Computed values

crystal & symmetry & functional & plasma energy ħω_p [eV] & Fermi velocity v$_{F}$ (rms) [×10⁵ m/s] & product of electrical resistivity ρ and carrier mean free path λ [×10⁻¹⁶ Ω m²] & plasma frequency along the direction where it is lowest [eV] & highest plasma frequency ω$_{p}$ in any direction [eV] & product of bulk resistivity and mean free path (ρ$_{0λ}$) along the optimal axis [×10⁻¹⁶ Ω m²] \\
\hline
AuSc$_{3}$CN & P-3m1, trigonal & r2SCAN & 2.43 & 3.41 & 35.1 & 0.58 & 2.95 & 23.9 \\
ordered Ba$_{0.75}$Sr$_{0.25}$ & Cmcm, orthorhombic & r2SCAN & 1.82 & 2.97 & 48.5 & 1.21 & 2.63 & 25.3 \\